| Compound | Case | Method | Remark | Minimum removal energy over the sites sampled, any ligands coming from the surface [eV] |
|---|---|---|---|---|
| Si(110) terminated with 1 ML H (one per top Si atom) and carrying an extra 3.2 H/nm² | removal of one surface atom as SiH3(g), 1.25 nm² supercell | rev-vdW-DF2//r2SCAN+rVV10 | not checked against measurements; a rebuilt layer, which a real surface needn't reach; an upper bound | 3.02 |
| initially bare bixbyite Y2O3(111), after adsorbing 9.3 HCl per nm² | removal of one surface atom as YCl3(g), 1.94 nm² cell | RPBE//r2SCAN+rVV10 | not checked against measurements; a rebuilt layer, which a real surface needn't reach; an upper bound | 1.44 |
| initially bare Cu(110), after adsorbing 1.4 F per nm² | removal of one surface atom as CuF(g), 0.72 nm² cell | RPBE//r2SCAN+rVV10 | not checked against measurements; an upper bound | 3.01 |
| initially bare RuAl(110), after adsorbing 8.0 S per nm² | removal of one surface atom as Ru(g), 1.00 nm² cell | rev-vdW-DF2//r2SCAN+rVV10 | not checked against measurements; an upper bound; r2SCAN+rVV10's magnetism here may be an artefact | 8.64 |
| AlN(10-10), with one F on each top Al and one H on each top N, after adsorbing 6.5 HF per nm² | removal of one surface atom as NH3(g), 0.93 nm² supercell | HSE06//r2SCAN+rVV10 | not checked against measurements; a rebuilt layer, which a real surface needn't reach; an upper bound | 1.22 |
| surface formed by adsorbing H atoms on bare amorphous InGaZnO4 at an areal density of 5.2 nm⁻² | removal of one surface atom as H2O(g), 1.16 nm² supercell | RPBE//r2SCAN+rVV10 | not checked against measurements; a rebuilt layer, which a real surface needn't reach; an upper bound; one patch of a glass that a learned potential made | 0.89 |
| TiN (100) surface, bare before adsorption, with 11.2 × 10¹⁴ F atoms/cm² adsorbed | removal of one surface atom as TiF4(g), 0.71 nm² supercell | rev-vdW-DF2//r2SCAN+rVV10 | not checked against measurements; an upper bound; the slab may be too thin | 2.70 |
| initially bare amorphous HfO2, after adsorbing 10.0 HF per nm² | removal of one surface atom as H2O(g), 1.20 nm² cell | RPBE//r2SCAN+rVV10 | not checked against measurements; a rebuilt layer, which a real surface needn't reach; an upper bound; one patch of a glass that a learned potential made | 0.63 |